First-principles data

* TaSi2 (tantalum disilicide) (P6222), slip along [0001] on the (01-10) plane, d = 0.66 Å between the atomic planes on either side of the cut: PBEsol on r2SCAN geometries (remark: not checked against measurements) unstable stacking fault energy (relaxed only along the normal) 3216 mJ/m²